Simulation summary

Q: What does EAM (force field) give for Co₄Pt (Immm, #71) (constrained to the Co₄Ni lattice)?
A: The lowest zone-center optical phonon frequency (negative if imaginary) is 72.80 cm^-1.

Task: estimate the DD-r²SCANH result for Sc4GaAl3N8 (R3m) (on the lattice of Sc4InAl3N8).
Answer: calculated lowest direct bandgap 2.311 eV

Q: What does PBEsol+D3(BJ) give for Ga₂AsBi (R3m, #160)?
A: The calculated band gap is 0.00 eV.

Task: estimate the HSE06 result for θ-aluminum(III) oxide (uniaxially strained by -1.5% along [010]).
Answer: calculated band gap 6.65 eV
In the lab, unstrained Al2O3 (θ, C2/m) shows a band gap of 7.4 eV.

Q: What does PBEsol give for BaIn₂ (Imma, #74) (ε_biax = -0.75% in the (001) plane)?
A: The lowest zone-center optical phonon frequency (negative if imaginary) is 60.08 cm^-1.

Q: What does HSE06 give for ordered Hg₀.₂₅Mg₀.₅Zn₀.₂₅Se₀.₂₅Te₀.₇₅ (Amm2, #38)?
A: The calculated band gap is 1.32 eV.

Task: estimate the HSE06 result for Rb₂PN₅ (Fmmm, #69).
Answer: calculated band gap 3.21 eV

Q: What does r2SCAN give for FeB-type hafnium monosilicide (shear strain of +3.38% between the [010] and [100] directions) (remark: without LO-TO splitting)?
A: The highest Γ-point phonon frequency is 416 cm^-1.